{"formula": "ordered Sn0.25Si0.5Ge0.25O2", "sg": "P-1, #2", "xc": "r2SCAN meta-GGA", "formation energy [eV per atom]": -2.32}
{"formula": "TaSe2", "case": "sheet", "xc": "DFT (PBEsol)", "lattice constant a [Å]": 3.434, "mean distance to the nearest neighbour [Å]": 2.585, "height between the outermost atoms [Å]": 3.316, "mean distance from Se to its 3 nearest neighbours [Å]": 2.585}